DFT results

At the PBEsol level, Ba2S4V (space group P21/m) shows a density of states within about 0.4 eV of the Fermi level of 0.419 states/eV per atom, a spin polarisation near the Fermi level of 87.50 % and a largest spin moment on one atom of 0.884 μB.
At the BLYP level, BaGa4Pd3 (space group P4/mmm) shows a density of states within about 0.4 eV of the Fermi level of 0.495 states/eV per atom.
At the PBEsol level, a substitutional Cd impurity at the Sc site (CdSc) (14-fold site) in AgMg4Sc3 (space group P4/mmm) (1 of 12 replaced) shows a density of states within about 0.4 eV of the Fermi level of 0.807 states/eV per atom.
At the MGGAC level, Ir9Mn2Rh (space group P4/mmm) shows a density of states within about 0.4 eV of the Fermi level of 1.001 states/eV per atom, a spin polarisation near the Fermi level of 25.51 % and a largest spin moment on one atom of 3.586 μB.
According to WC, Mn substituting for V (next to 2 Ti, 3 V and 9 W) in Ti2V5W5 (space group P3m1) (1 in 15) has a density of states within about 0.4 eV of the Fermi level of 1.139 states/eV per atom.
At the GAM level, Mn3Si4 (space group I4/mmm) shows a density of states within about 0.4 eV of the Fermi level of 0.545 states/eV per atom, a spin polarisation near the Fermi level of -34.35 % and a largest spin moment on one atom of 0.787 μB.
According to r²SCAN, a neutral N vacancy (VN) (next to 3 Hf and 3 Sc) in HfN4Sc4 (space group R-3m) (calculated in a cell of 36 atoms) has a density of states within about 0.4 eV of the Fermi level of 0.355 states/eV per atom.
At the r²SCAN level, Cd substituting for Mg in MgLa2Pd3As4 (space group P-4m2) (1 in 4) shows a density of states within about 0.4 eV of the Fermi level of 0.327 states/eV per atom.